Calculated properties

Crystal  Space group  Functional  Result
cubic TiVWCr  F-43m  r²SCAN  interband imaginary permittivity ε″ at 3 eV 23; interband imaginary permittivity ε″ at 5 eV 16
trigonal CsTlPaBr6  P-31c  HSE06  calculated smallest valence-to-conduction band separation at the same k-point 3.19 eV
tetragonal La5Ru2Sb  I4/mcm  r²SCAN  perceptual lightness L* 78; a* (CIELAB colour) -1; CIELAB b* 2; chroma in the CIE L*a*b* colour space 2
hexagonal Rh5B4  P6_3/mmc  r²SCAN  λ_dip (reflectance) 400 nm; reflectivity at the bottom of the spectral dip 43 %
trigonal NiZrTeO6  P-31c  r2SCAN+U  average electron effective mass 0.64 m₀
hexagonal AgCuSc2O4  P-6m2  r²SCAN  hole effective mass in the ab plane 2.5 m₀
orthorhombic Ba2LaAlSe5  Cmc2_1  r2SCAN+rVV10  mean atomic volume 30.4 A^3/atom
BaZn(SeO3)2  P21/c  r2SCAN shifted to the HSE06 gap  refractive index in the long-wavelength limit 1.80; high-frequency dielectric constant ε∞ 3.25; optical constant n at 589 nm 1.83; static electronic birefringence 0.050; Δn at 589 nm 0.054; Abbe coefficient 38
hexagonal BaPdSb  P-6m2  r2SCAN+rVV10  mean atomic volume 29.6 A^3/atom
trigonal CaRhTeO6  P312  r²SCAN  shortest Te–O distance 1.94 Å; shortest Rh–O distance 1.99 Å; shortest Ca–O distance 2.38 Å
orthorhombic BaCaAg3  Cmcm  r²SCAN  hyperbolic bandwidth 0.00 eV; interband ε2 averaged over 800–2500 nm 28
orthorhombic Sr2ZnP  Amm2  r2SCAN+rVV10  average Bader volume per Sr atom 21.3 Å³; average Bader volume per Zn atom 31.1 Å³; average Bader volume per P atom 35.8 Å³
tetragonal ErCoIn5  P4/mmm  r²SCAN  reflectance at 450 nm 62 %; reflectance at 550 nm 66 %; reflectance at 633 nm 59 %; reflectance at 650 nm 58 %
orthorhombic CrAsO4  Cmcm  r2SCAN+U  net magnetization 0.00 μ_B/atom
monoclinic Sr(NH3)2Cl2  C2/m  r2SCAN+rVV10  shortest N–H distance 1.02 Å; shortest H–Cl distance 2.44 Å; shortest Sr–N distance 2.64 Å
monoclinic C10H10N8  P2_1/c  r2SCAN+rVV10  elastic stiffness constant C46 2.6 GPa
trigonal HgVCl2  P-3m1  HSE06  calculated smallest valence-to-conduction band separation at the same k-point 2.41 eV; calculated E_gap with SO coupling 1.91 eV
Zr2RhPd  Amm2  r²SCAN  DOS(EF) 0.77 per eV per atom
ErY2In3Te6  C2/m  r2SCAN+rVV10  shortest Er–Te distance 3.06 Å; shortest Y–Te distance 3.09 Å; shortest In–Te distance 3.36 Å
hexagonal CaAg2Zn3  P6/mmm  r²SCAN  maximum ρλ over the transport axes 11.6 ×10⁻¹⁶ Ω m²
monoclinic RbNaRe2O8  C2/m  r²SCAN  effective electron mass m*e (∥ [10−1]) 4.4 m₀; electron mass 20° off the [101] direction 5.4 m₀; electron mass parallel to the b-axis 6.9 m₀
orthorhombic Ba2GaBiSb  Pmmn  r2SCAN+rVV10  elastic stiffness constant C11 49.6 GPa; elastic stiffness constant C12 25.1 GPa; elastic stiffness constant C13 14.7 GPa; elastic stiffness constant C22 43.0 GPa; elastic stiffness constant C23 21.9 GPa; elastic stiffness constant C33 52.4 GPa
tetragonal La2AgZn3Ge4  P-4m2  r²SCAN  rigidity modulus 40.0 GPa; elastic modulus 103 GPa; ν 0.29; calculated density 7.20 g/cm3; bulk modulus 82.2 GPa; AU 0.17
triclinic BaCeAg2Br8  P-1  r2SCAN+rVV10  mean atomic volume 32.6 A^3/atom